Simulation summary

Compound & Case & Method & Remark & Core-level O 1s binding-energy shift (relative to its element's mean in the defect-free film) [eV] \\
\hline
underdense amorphous InGaZnO$_{4}$ of density 5.53 g/cm³ & O atom (neighbours Ga at 1.86 Å (which has 4 O), Zn at 1.93 Å (4 O), In at 2.05 Å (5 O)), defect-free, melt-quenched sample 3 & LAK ΔSCF on r2SCAN geometries & not checked against measurements; a learned potential made the glass & -0.14 \\